{"formula": "gaseous Ir(C5Me5)⁻", "case": "quartet, anion of: (pentamethylcyclopentadienyl)iridium", "xc": "ωB97X-D3(BJ)", "Hirshfeld charge on the Ir atom [e]": -0.40, "Hirshfeld charge on the pentamethylcyclopentadienyl ligand [e]": -0.59, "Hirshfeld spin population on the Ir atom": 2.48, "Hirshfeld spin population on the pentamethylcyclopentadienyl ligand": 0.51}
{"formula": "a-InGaZnO (In:Ga:Zn = 1:1:4)", "case": "In atom (neighbours O at 2.09, 2.11, 2.18, 2.24 and 2.31 Å; nearest metal Zn at 3.09 Å; 5.22 Å from the defect) at an O vacancy (charge +1; the missing O was bonded to 2 Ga and 2 Zn; nearest metals Ga at 1.8 Å, Ga at 1.9 Å, Zn at 2.5 Å, Zn at 2.7 Å and Zn at 3.3 Å)", "xc": "LAK on r²SCAN geometries", "remark": "a learned potential made the glass; it may ionize in a larger cell; this form is never the stable one in HSE06", "net s spin on the atom (in its PAW sphere) [electrons]": 0.005, "net p spin on the atom (in its PAW sphere) [electrons]": 0.002, "net d spin on the atom (in its PAW sphere) [electrons]": 0.000}
{"formula": "a free-standing (111) film of 5 cation layers cut from polar orthorhombic (Pca21) Hf0.5Zr0.5O2", "case": "polar axis c, Hf and Zr in alternate planes, at +3% biaxial strain, with 1 × (OH⁻ added on the positive face and H⁺ added on the negative face) per 48 Å² cell", "xc": "r²SCAN+rVV10", "remark": "not checked against measurements", "mean bond length of OH bound to 2 cations (at the polarization's positive face) [Å]": 2.22, "mean Bader charge of OH bound to 2 cations (at the polarization's positive face) [e]": -0.69}
{"formula": "rock-salt MgO", "case": "gallium incorporated on the magnesium sublattice (Ga_Mg)", "xc": "DFT-HSE06", "remark": "a lower state may be missing; a further charge may be stable; this method missed its lab check", "highest stable charge [e]": 1, "lowest stable charge [e]": -1}
{"formula": "(La, N) co-substituted perovskite SrTiO3 (1 La on Sr sites and 1 N on O sites per 4 formula units)", "case": "relaxed to zero stress, lowest-energy configuration sampled, SG P1", "xc": "HSE06 on r²SCAN+rVV10 geometries", "remark": "not checked against measurements", "computed band gap [eV]": 2.48}
{"formula": "gaseous IrHF⁻", "case": "triplet, anion of: fluorohydridoiridium", "xc": "r²SCAN-D4//ωB97X-D3(BJ)", "remark": "the singlet is spin-contaminated, so the true gap is probably about twice this", "electronic energy of the singlet relative to the triplet [eV]": 0.48}
{"formula": "monoclinic InGaZnO4", "sg": "P2/m, #10", "case": "fluorine–hydrogen complex (F_i–H_i), Ga and Zn ordered in rows, charge +1, spin 1/2, about C1 symmetry, nucleus: O with 1 Ga at 1.91 Å and 2 Zn at 2.01 to 2.02 Å, with the most spin", "xc": "DD-PBE0 on HSE06 geometries", "remark": "a lower, rearranged state exists", "isotropic ¹⁷O hyperfine coupling a [MHz]": -58.4, "axial ¹⁷O hyperfine coupling b (A∥ = a + 2b) [MHz]": -95.5, "quadrupole coupling eQVzz/h of ¹⁷O [MHz]": -8.36, "net spin on the atom (in its Voronoi cell) [electrons]": 0.592}
{"formula": "c-Si", "case": "vacancy–chlorine complex (V_Si–Cl_i), total magnetic moment 0 μB for q = +1 and 1 μB for q = 0", "xc": "DFT-HSE06", "remark": "may be a broken-symmetry spin state; such values missed their lab check", "emission width at 0 K (hole capture at charge 0) [eV]": 0.08}
{"formula": "an O vacancy with added N near the interface of amorphous HfO2 on amorphous In3GaZn2O8", "case": "0.0 Å into the amorphous HfO2 from interface 2", "xc": "DFT-HSE06", "remark": "one site in one model; this method missed its lab check", "isotropic N-14 hyperfine coupling of the atom with the most spin (charge state +2) [MHz]": 31.2}
{"formula": "W–Pt pair (neutral atoms, isolated)", "case": "ΔE = E_pair − ΣE_atom, lowest electronic state identified", "xc": "scalar-relativistic ωB97M-V", "remark": "not checked against measurements; lacks spin-orbit coupling, which matters here", "interaction energy (1.8 Å apart) [eV]": 1.634, "interaction energy (2 Å apart) [eV]": -2.055, "interaction energy (2.2 Å apart) [eV]": -3.181}
{"formula": "AlMe3 adsorbed on fluorinated α-Al2O3(0001), with 15.3 bridging F per nm²", "case": "coverage 0.73 per nm², intact", "xc": "RPA@PBEsol//r²SCAN+rVV10", "remark": "not checked against measurements; counts from the monomer, though the vapour can be largely dimers", "adsorption energy (negative if bound) [eV]": -0.23}
{"formula": "substrate-free ZrO2 film with a thickness of 5 cation layers, cut parallel to the (111) plane of the polar Pca21 crystal", "case": "top and bottom surfaces each with 4 adsorbed H2O per 46 Å² cell, polar direction c", "xc": "r²SCAN+rVV10", "remark": "not checked against measurements", "spacing between cation layers 1 and 2 (counted from the polarization's positive face) [Å]": 2.996, "spacing between cation layers 2 and 3 (counted from the polarization's positive face) [Å]": 2.988, "spacing between cation layers 3 and 4 (counted from the polarization's positive face) [Å]": 2.986, "spacing between cation layers 4 and 5 (counted from the polarization's positive face) [Å]": 2.971}
{"formula": "C at the Σ3 [1-10] symmetric tilt grain boundary with (111) boundary plane in bcc W", "case": "GB solute coverage = 1.44 atoms nm⁻²", "xc": "DFT-PBEsol", "remark": "the same calculation in r2SCAN missed its lab check", "segregation energy from its most stable site in bulk W (negative if bound) (most stable site) [eV]": -3.11}
{"formula": "a-WO3 surface (4.1 OH nm⁻²) representing the native oxide of tungsten", "case": "reaction AcOH → OAc* + H* (by O-H scission; AcOH = acetic acid), 1.46 nm² supercell", "xc": "r²SCAN+rVV10", "remark": "an unconfirmed saddle; one patch of a glass that a learned potential made", "lower bound on the transition state's imaginary frequency [cm-1]": 112}
{"formula": "pristine TiN(100) against an amorphous Al2O3 surface carrying 7.2 OH groups per nm²", "case": "initial uptake of bis(tert-butylimido)bis(dimethylamido)molybdenum after the inhibitor pyridine (100 Pa; a full layer wherever it stays), P_prec = 10 Pa", "xc": "transition-state theory on rev-vdW-DF2//r²SCAN+rVV10 (no better than guessing on published processes)", "remark": "this method missed its lab check on sticking probabilities; first steps on ideal surfaces, not a film's selectivity; one patch of a glass that a learned potential made; the slab has a lower form; this approach missed its lab check on selectivity; uptake on TiN(100) may be too low", "log10 of the uptake rate on TiN(100) over that on Al2O3 (150 °C)": -54.7}
{"formula": "Al(NMe2)3 adsorbed on bare RuAl(110)", "case": "1.00 intact molecules per nm²", "xc": "r²SCAN+rVV10", "remark": "some Bader basins are ill defined", "net Bader charge on the adsorbate [e]": 0.13}
{"formula": "Gd–Sc co-doped polar o-phase HfO2 (Pca2_1) with Gd on 6.25% and Sc on 6.25% of cation sites, compensated by vacancies on 3.12% of O sites", "case": "zero external stress, random alloy modelled by one Hf28Gd2Sc2O62 SQS", "xc": "r²SCAN+rVV10", "remark": "not checked against measurements; 4f levels left out", "computed band gap (counting any defect levels) [eV]": 4.00}
{"formula": "thermal ALD of Ru on Ru(0001) from Ru(CH2CHCH2)2(cod), then O2, then H2", "case": "doses: 10 Pa for 2 s then 100 Pa for 10 s then 100 Pa for 10 s, with 5 s purges, cod: 1,5-cyclooctadiene", "xc": "a mean-field microkinetic model on rev-vdW-DF2 (worse than guessing on published processes)", "remark": "this model missed its lab check; the model has no sink for the precursor's carbon, so any that stays limits growth; self-limited growth", "net Ru growth per cycle (200 °C) [atoms/nm²]": 0.24, "net Ru growth per cycle (300 °C) [atoms/nm²]": 1.2, "net Ru growth per cycle (400 °C) [atoms/nm²]": 1.2}
{"formula": "clean Cu(111) surface", "case": "reaction Hf(NMe2)4 → C8H23HfN4* + H* (by C-H scission; Hf(NMe2)4 = tetrakis(dimethylamido)hafnium) at a full inhibitor layer of pivalic acid (bound by tBuCOOH → C5H9O2* + ½ H2; 3.4 per nm²), less one molecule per cell,, cell footprint 1.48 nm², gas pressure set to 10 Pa", "xc": "transition-state theory on optB88-vdW//r²SCAN+rVV10", "remark": "not checked against measurements; the inhibitors move aside, over an unknown barrier; with estimated vibrations", "Arrhenius activation energy of the reaction from the adsorbed state (250 °C) [eV]": 1.02, "log10 of the rate constant of the reaction from the adsorbed state in s⁻¹ (250 °C)": 3.3, "log10 of the reaction probability per collision (250 °C)": -7.3}
{"formula": "wz-ZnO:Li,Y with 16.7% Li and 16.7% Y as percentages of all cation sites", "case": "zero external stress, random alloy modelled by one Zn32Li8Y8O48 SQS", "xc": "DFT-r2SCAN", "remark": "the same calculation in r2SCAN+rVV10 missed its lab check", "optical permittivity perpendicular to c": 3.89, "optical permittivity along c": 3.93}
{"formula": "gaseous RhBr2", "case": "name: rhodium dibromide", "xc": "PBE0-D3(BJ)//ωB97X-D3(BJ)", "remark": "the doublet is spin-contaminated, so the true gap may differ much", "electronic energy of the doublet relative to the quartet [eV]": 0.35}
{"formula": "Li–W pair (neutral atoms, isolated)", "case": "ΔE = E_pair − ΣE_atom, lowest electronic state identified", "xc": "scalar-relativistic MP2", "remark": "not checked against measurements; lacks spin-orbit coupling, which matters here", "interaction energy (0.7 Å apart) [eV]": 121.6, "interaction energy (0.8 Å apart) [eV]": 74.87, "interaction energy (0.9 Å apart) [eV]": 46.69, "interaction energy (1 Å apart) [eV]": 29.34, "interaction energy (1.1 Å apart) [eV]": 18.70, "interaction energy (1.2 Å apart) [eV]": 12.24}
{"formula": "NH2NH* → NH2* + NH* on Ir(211)", "xc": "r²SCAN+rVV10//rev-vdW-DF2", "remark": "the same calculation in rev-vdW-DF2 missed its lab check", "activation barrier from the adsorbed reactant [eV]": 0.80}
{"formula": "an extra Cu atom in fluorosilicate glass (SiOF) with 7% F", "case": "charge 0, mean over cells' lowest sites", "xc": "HSE06 on r²SCAN geometries", "remark": "not checked against measurements; the glass is a bond-switching model", "solution energy (against a free Cu atom) [eV]": 0.21}
{"formula": "reaction CuCl* + Al* → AlCl* + Cu* on Al-terminated θ-CuAl2(001) precovered with 15.7 Al per nm²", "case": "surface cell area 1.46 nm²", "xc": "RPBE//rev-vdW-DF2", "remark": "the surface itself rearranges; the clean surface's value is doubtful; the barrier may be too low, as DFT didn't follow the whole path; only an estimate, as no saddle converged", "energy of the transition state less that on the clean surface, both relative to the gas [eV]": -0.06}
{"formula": "hexagonal SnTa3S6", "sg": "P63/mcm, #193", "case": "relaxed using the r2SCAN functional", "xc": "r²SCAN with spin–orbit coupling + Boltzmann transport with a constant relaxation time", "remark": "the same calculation in r2SCAN missed its lab check on Hall coefficients for a constant mean free path; so anisotropic that a polycrystal's value can lie far from the mean; numerically unsure, as it hardly conducts in one direction", "ordinary weak-field Hall coefficient at 295 K (negative if electron-like) (field along a) [×10⁻¹⁰ m³/C]": 10.4, "ordinary weak-field Hall coefficient at 295 K (negative if electron-like) (field along c) [×10⁻¹⁰ m³/C]": 14.2, "ordinary weak-field Hall coefficient at 295 K (negative if electron-like) (averaged over directions) [×10⁻¹⁰ m³/C]": 11.6}
{"formula": "wurtzite AlN", "sg": "P63mc, #186", "case": "phosphorus incorporated on the aluminum sublattice (P_Al), charge state +2", "xc": "DFT-r2SCAN", "Bader charge of N (mean over 4 atoms 1.7 Å from the defect's centre) [e]": -2.27, "Bader charge of Al (mean over 12 atoms 3.1 Å from the defect's centre) [e]": 2.40, "Bader charge of N (one atom 3.1 Å from the defect's centre) [e]": -2.39}
{"formula": "the transition state of the gas-phase ligand exchange MoOCl4 + AlH(CH3)2 → MoH(O)Cl3 + Al(CH3)2Cl", "case": "singlet path, step 2 of 2", "xc": "ωB97X-D3(BJ)", "Al-Cl distance (bond that the reaction forms) [Å]": 2.18, "Al-Cl Mayer bond order (bond that the reaction forms)": 0.86}
{"formula": "an O vacancy near the interface of amorphous HfO2 on amorphous InGaZnO4", "case": "0.7 Å into the amorphous HfO2 from interface 2, total charge 0, reaction: the O vacancy + H2 → 2 H on its cations", "xc": "r²SCAN+rVV10 + transition-state theory with a kT/h prefactor", "remark": "one path at one site in one model; a lower spin state wasn't relaxed; not checked against measurements", "log10 of the zero-point-corrected reverse rate per second (at 125 °C)": 2.8, "log10 of the zero-point-corrected reverse rate per second (at 400 °C)": 7.2}
{"formula": "slab model of the monoclinic HfO2 (100) surface (P21/c, free-standing, 6 cation layers)", "case": "each surface carrying 4 added H2O per 27 Å²", "xc": "r²SCAN+rVV10", "remark": "not checked against measurements", "energy relative to the bulk monoclinic (P21/c) phase and free H2O at 0 K [meV per cation]": -275.3}
{"formula": "free-standing (110)-cut membrane of rutile-structured GeO2 (P42/mnm) comprising 4 cationic layers", "case": "(2×1) surface cell of 36 Å², 1 H2O adsorbed per side", "xc": "r²SCAN+rVV10", "remark": "not checked against measurements", "surface stress along the cell's 5.75 Å edge (positive if tensile) [N/m]": 2.36, "surface stress perpendicular to the cell's 5.75 Å edge (positive if tensile) [N/m]": -0.04, "magnitude of the shear surface stress along the cell's 5.75 Å edge [N/m]": 0.00}
{"formula": "SrPtGe3", "sg": "I4mm", "case": "r2SCAN structure", "xc": "r²SCAN with spin–orbit coupling + Boltzmann transport with a constant mean free path", "remark": "the same calculation in r2SCAN missed its lab check", "apparent carrier density from the size of the mean Hall coefficient at 295 K [×10²² cm⁻³]": 4.56, "Hall mobility at 295 K per nm of mean free path [cm²/(V s)]": 0.730}